First-principles data

r²SCAN gives the neutral Sn self-interstitial in SnGe5Se3Te3 in Cm (36-site supercell, all Δμ = 0 relative to the elemental phases) (remark: doubtful: a label or description may not fit the structure that was computed) a formation energy of 1.87 eV.

optB88-vdW gives the neutral S vacancy (site 7 of 7) in Nb3MoS7Se in R3m (36-site supercell, all Δμ = 0 relative to the elemental phases) (remark: doubtful: it includes the strain energy of another functional's geometry) a formation energy of 2.80 eV.

r2SCAN+SOC gives the neutral C self-interstitial in Ta3Nb2TiC6 (tantalum niobium titanium carbide) in P1 (24-site supercell, all Δμ = 0 relative to the elemental phases) (remark: doubtful: it includes the strain energy of another functional's geometry) a formation energy of 5.26 eV.

GGA-PBEsol predicts that neutral antisite Al on the Ni sublattice in Ni-Zn-Al compound Ni2ZnAl2 in P4/mbm (30-site supercell, all Δμ = 0 relative to the elemental phases) has a formation energy of 1.87 eV.

HSE predicts that the neutral Si vacancy (5-fold site) in BaPtSi3 (barium platinum silicide) in I4mm (25-site supercell, all Δμ = 0 relative to the elemental phases) (remark: doubtful: it includes the strain energy of another functional's geometry) has a formation energy of 1.01 eV.

PET-OMat-S+D3(BJ) (machine-learned potential) predicts that a neutral In-on-Ga antisite (next to 1 In and 3 Se) in In2Ga2SeTe3 in P3m1 (32-atom cell, from the pure elements) has a formation energy of -0.16 eV.

optB86b-vdW gives the neutral As vacancy (site 2 of 2) in Ga6P2As3Sb in Pmm2 (24-site supercell, all Δμ = 0 relative to the elemental phases) (remark: doubtful: it includes the strain energy of another functional's geometry) a formation energy of 2.55 eV.

GGA-PBEsol predicts that the neutral O interstitial in Ta-Co-Al compound Ta2CoAl3 in P63/mmc (36-site supercell, all Δμ = 0 relative to the elemental phases) has a formation energy of -1.64 eV.

GGA-PBEsol predicts that the neutral H interstitial in YLuTa2O8 (yttrium lutetium tantalum oxide) in C2 (24-site supercell, all Δμ = 0 relative to the elemental phases) has a formation energy of 1.86 eV.

HSE predicts that the neutral Si vacancy in Pd8Si2P in P-1 (33-site supercell, all Δμ = 0 relative to the elemental phases) (remark: doubtful: it includes the strain energy of another functional's geometry) has a formation energy of 3.09 eV.

LDA gives the neutral H vacancy (next to 6 Rb) in Rb3KH4 (rubidium potassium hydride) in Pm-3m (32-site supercell, all Δμ = 0 relative to the elemental phases) (remark: doubtful: it includes the strain energy of another functional's geometry) a formation energy of 1.06 eV.

LDA gives a neutral Mn-on-Ga antisite (6-fold site) in MnFe6Ga6 in Immm (26-atom cell, from the pure elements) (remark: doubtful: it includes the strain energy of another functional's geometry) a formation energy of 1.23 eV.

HSE gives neutral antisite Mo on the Co sublattice in Ta-Mo-Rh-Co compound TaMoRh3Co3 in P-6m2 (24-site supercell, all Δμ = 0 relative to the elemental phases) (remark: doubtful: it includes the strain energy of another functional's geometry) a formation energy of 0.90 eV.

r²SCAN gives the neutral Li interstitial in Sn3Si13 (tin silicide) in Cm (Si-rich limit, 32-atom supercell) a formation energy of 0.26 eV.

r2SCAN-L gives the neutral Cu interstitial in MgHgZn4Te6 (magnesium mercury zinc telluride) in Cm (36-site supercell, all Δμ = 0 relative to the elemental phases) (remark: doubtful: it includes the strain energy of another functional's geometry) a formation energy of 1.74 eV.

r²SCAN gives the neutral Se vacancy (site 6 of 6) in MgCd2Se3 (magnesium cadmium selenide) in Cm (24-site supercell, all Δμ = 0 relative to the elemental phases) a formation energy of 3.23 eV.